Simulation summary

crystal & space group & case & functional & remark & result \\
\hline
CaNb2Ir2 & No. 139 & - & HISS & - & atomic volume 20.3 A^3/atom \\
FeVF6 & No. 225 & constrained to the FeNbF6 lattice & LDA+U & - & largest on-site spin moment 4.360 μ_B \\
Hf3TiCN3 & No. 25 & - & optB88-vdW & doubtful: it includes the strain energy of another functional's geometry & formation energy from the elements -1.86 eV atom⁻¹ \\
Rh2FeAl & No. 123 & - & DFT-HSE06 & - & density of states within about 0.2 eV of the Fermi energy 0.198 states/eV per atom; near-E_F spin polarization -27.33 %; G_VRH 101.3 GPa; Young's modulus (Voigt–Reuss–Hill average) 262.4 GPa; C11 381.6 GPa; C12 122.1 GPa \\
SnGe3S4 & No. 6 & - & r2SCAN+rVV10 & - & lattice constant a 4.431 Å; length of lattice vector b 3.694 Å; cell parameter along the c axis 10.70 Å; density 4.406 g/cm3; mean nearest-neighbour distance 2.451 Å; β angle of the conventional unit cell 90.04 deg \\
HfTiAu2 & No. 99 & - & DFT-r2SCAN & - & lattice constant a 3.415 Å; cell parameter along the c axis 6.197 Å; density 14.25 g/cm3; mean nearest-neighbour distance 2.788 Å; minimum first-shell distance around Hf 2.828 Å; longest Hf bond length in the first coordination shell 3.415 Å \\
CrWCl6 & No. 148 & - & DFT-r2SCAN & not the ground state; doubtful: it includes the strain energy of another functional's geometry & formation energy from the elements -1.00 eV atom⁻¹ \\
Zr2NiP & No. 38 & - & DFT-r2SCAN & - & density of states within about 0.2 eV of the Fermi energy 0.724 states/eV per atom; mean magnitude of the group velocity on the Fermi surface 2.918 10⁵ m/s; free-carrier plasma energy averaged over all directions 3.230 eV; (ρλ)_avg over directions 15.11 10⁻¹⁶ Ω m² \\